First-principles data

1. vacuum-separated HfO$_{2}$ (001) slab containing 6 cation planes and constructed from the non-centrosymmetric orthorhombic structure (space group Pca2_1), polar axis: c, cell area: 26 Å², adsorbed H$_{2}$O: 3 per face, H⁺ moved from positive to negative face: 1: LDA on r2SCAN+rVV10 geometries (remark: not checked against measurements; some molecules are loosely bound and turn easily; sensitive to the arrangement of H) ΔE$_{vac}$ (P+ surface minus P− surface) 1.08 eV
2. vacuum-separated Hf$_{0.5}$Zr$_{0.5}$O$_{2}$ (111) slab containing 5 cation planes and constructed from the non-centrosymmetric orthorhombic structure (space group Pca2_1), polar along c, Hf and Zr ordered in alternate layers, after adsorption of 4 H$_{2}$O on each face of the 45 Å² cell: PBEsol on r2SCAN+rVV10 geometries (remark: not checked against measurements; some molecules are loosely bound and turn easily; sensitive to the arrangement of H) ΔE$_{vac}$ (P+ surface minus P− surface) -1.25 eV
3. vacuum-separated ZrO$_{2}$ (111) slab containing 3 cation planes and constructed from the non-centrosymmetric orthorhombic structure (space group Pca2_1), P along c, adsorption of 1 OH⁻ on the P+ surface and 1 H⁺ on the P− surface per 46 Å²: r2SCAN+rVV10 (remark: not checked against measurements; sensitive to the arrangement of H) ΔE$_{vac}$ (P+ surface minus P− surface) 0.34 eV, ionization potential change ΔI compared with the bare slab (bulk valence band top to vacuum level, both faces averaged) -0.57 eV